LiIrF6 in R-3, #148 by DFT (r2SCAN) -> net magnetization 0.2 μB/atom
MgPbSSe in R3m, #160, -1.6% (11-20) biaxial strain by DFT-PBE -> cell volume per atom 23 A^3/atom
In2GaAlAs4 in P-42m, #111, in the In2GaAlSb4 lattice by DFT-PBE -> K0 15 GPa
Hf2PtS5Se, 2D sheet by HSE06@PBE (remark: doubtful) -> ionisation energy 6.5 eV
NaCl-type CeO by WC -> cell volume per atom 15 A^3/atom
Na2AgI3 in P-3m1, #164 by DFT-PBEsol -> elastic stiffness c13 17.65 GPa, elastic stiffness c33 32.89 GPa, elastic stiffness c44 12.31 GPa, Poisson's ratio (Hill) 0.319, polycrystalline longitudinal elastic wave velocity vl 2.752 km s⁻¹, transverse wave speed cT in a polycrystalline solid 1.420 km s⁻¹
KRbSn2O3 in R-3m, #166, (0001) biaxial strain, ε∥ = +1.6%, ε⊥ = 0 by PBE+D3(BJ) -> strain energy 3.403 meV per atom, mean biaxial stress (tension positive) 1.435 GPa
Cu2InAlO4 in P-6m2, #187, under 4 GPa pressure by DFT-PBEsol -> calculated minimum direct band gap 1.028 eV
CoAg in R-3m, at 12 GPa by DFT-PBEsol -> net magnetization 0.9 μB/atom
ZrCu in P4/nmm, #129 by MEAM (force field) -> cell volume per atom 17 A^3/atom
TaWS2Te2 in Cm, #8, +3% strain applied along the [010] axis by r2SCAN+D3(BJ) -> first-shell W bond distance (max.) 2.746 Å, mean lateral strain ε_lat -0.561 %
Ga3PAs2 in P3m1 by DFT-PBE -> electron effective mass m* 0.04 m_e
TaNbO5 in Cm, #8, -2.25% (001) biaxial strain by DFT (r2SCAN) -> first-shell Ta bond distance (max.) 2.114 Å, lattice strain Δd/d0 of the (001) planes 3.951 %
Ga2AlN3 in P3m1, #156, -1.5% (0001) biaxial strain by DFT-PBEsol -> cell volume per atom 11 A^3/atom
NbSiC2 in P3m1 by PET-MAD-S 1.6 (machine-learned potential) -> K0 198 GPa
Mg6CdZnS8 in Cmmm, #65 by DFT (LDA) -> orientationally averaged effective hole mass (harmonic average) 0.453 m_e
In5Ga3Te3Se5 in Cm, #8 by PBE+D3(BJ) -> cell volume per atom 30 A^3/atom
Ge3Si3N8 in R3, #146 by DFT-PBEsol -> calculated minimum direct band gap 3.230 eV
ZrTi2N3 in Cmmm, #65 by PET-OMat-S (machine-learned potential) -> cell volume per atom 11 A^3/atom
KNaGa2O4 in P1, #1 by WC (remark: doubtful) -> orientationally averaged effective hole mass (harmonic average) 1.873 m_e
rhodochrosite (MnCO3) by DFT-PBEsol -> highest spin magnetic moment among all atomic sites 4.450 Bohr magnetons [observed: ordered moment = 5 μB (calcite, for Mn)]
BeCd2HgTe4 in Pmm2, #25 by WC -> E_form -0.3 eV/atom
GaN in P63/mmc, #194 by rev-vdW-DF2 -> calculated band gap 1.3 eV [observed: GaN (wurtzite, P63mc): band gap = 3.39 eV (298 K)]
Li3Bi in P63/mmc, +1.6% uniaxial strain along [11-20] by PET-OMat-S (machine-learned potential) (remark: without LO-TO splitting) -> highest-frequency Γ mode without LO–TO splitting 388 cm⁻¹